Calculations on a free-standing (011) film of 8 cation layers cut from monoclinic (P21/c) ZrO2 (with 3 × (O replaced by 2 F) on each face per 38 Å² cell) with r2SCAN+rVV10 (remark: not checked against measurements) yield a mean bond distance for surface fluorine with 1 nearest-neighbour cation of 1.88 angstrom, an average Bader charge of surface F bonded to 1 cation of -0.65 e, a mean bond distance from surface F to its 2 nearest-neighbor cations of 2.17 angstrom, an average Bader charge of 2-fold coordinated surface F of -0.75 e, a mean bond distance from surface F to its 3 nearest-neighbor cations of 2.26 angstrom and an average Bader charge of 3-fold coordinated surface F of -0.78 e. Calculations on an isolated slab with 2 metal-atom layers built from bulk P42/nmc Hf0.5Zr0.5O2 in the (101) orientation (alternating Hf/Zr planes, 2 F substituting for each of 4 O per 45 Å² per side, indexed to a 3.6 × 3.6 × 5.2 Å cell) with r2SCAN+rVV10 (remark: not checked against measurements; the film left that phase as it relaxed, and what it became depends on the search; the phase may yet survive in DFT) yield a mean bond distance for surface fluorine with 1 nearest-neighbour cation of 1.87 angstrom, an average Bader charge of surface F bonded to 1 cation of -0.64 e, a mean bond distance from surface F to its 2 nearest-neighbor cations of 2.15 angstrom, an average Bader charge of 2-fold coordinated surface F of -0.74 e, a mean bond distance from surface F to its 3 nearest-neighbor cations of 2.21 angstrom and an average Bader charge of 3-fold coordinated surface F of -0.77 e. Calculations on a freestanding HfO2 membrane with (101) faces and 8 cation layers, derived from the polar oIII polymorph (Pca2_1) (c as the polar axis, 3 O removed from each side per 36 Å² cell, 2 F added for every O removed) with r2SCAN+rVV10 (remark: not checked against measurements; it may have no barrier to the lower form; only metastable) yield a mean bond length of F bound to 1 cation (at the polarization's positive face) of 1.88 Å, a mean Bader charge of F bound to 1 cation (at the polarization's positive face) of -0.65 e, an average bond length d_avg of F coordinated to 2 metal atoms at the surface with positive polarization charge of 2.15 angstrom, an average q_Bader of F bound to 2 cations (P+ face) of -0.76 e, an average bond length d_avg of F coordinated to 3 metal atoms at the surface with positive polarization charge of 2.21 angstrom and an average q_Bader of F bound to 3 cations (P+ face) of -0.77 e.